Crystal	System	Method	Closest-contact distance between adsorbate Cl and surface C atoms not bonded to each other [Å]	Largest change in titanium-chlorine bond length on adsorption [Å]
TiCl4 adsorbed on graphite(0001)	adsorbed as the whole molecule, 0.77 per square nanometre	r2SCAN+rVV10	3.42	0.009